Calculated properties

When a neutral Zr vacancy (site 1 of 7) in Zr7C3N4 (Cm) (42-atom cell) is calculated with DFT (r2SCAN), the density of states within about 0.4 eV of the Fermi level is 0.234 states/eV per atom.
When LaRh2P2 (P3221, no. 154) is calculated with DFT-PBEsol, the density of states within about 0.4 eV of the Fermi level is 0.584 states/eV per atom.
When a neutral magnesium-on-zinc antisite defect in MgRh2Zn (P4/mmm, no. 123) (32-atom cell, from the pure elements) is calculated with optPBE-vdW (remark: doubtful: it includes the strain energy of another functional's geometry), the defect formation energy is -0.12 eV.
We ran DFT-PBEsol on CsS (P-62m) and found that its mean electron mass is 0.58 electron masses.
We ran HISS on the (101) facet of V5S4 (I4/m, no. 87) (11.8 Å film) and found that its density of states within about 0.2 eV of the Fermi level is 0.290 states/eV per atom.
When substitutional oxygen on the nitrogen site (site 2 of 3) in Mg3CrN4 (Pmn21, no. 31) (1 in 16) is calculated with DFT (LDA) (remark: doubtful), the calculated widest gap near the Fermi level is 1.535 eV.
When a neutral lithium-on-rhenium antisite defect in LiNbO3-type LiReO3 (40-atom cell, from the pure elements) is calculated with PET-MAD-S 1.6 (machine-learned potential), the defect formation energy is -2.08 eV.
We ran SevenNet-l3i5 (machine-learned potential) on a neutral O interstitial in M'-LuTaO4 (P2/c) (24-atom cell, from the pure elements) and found that its defect formation energy is 1.92 eV.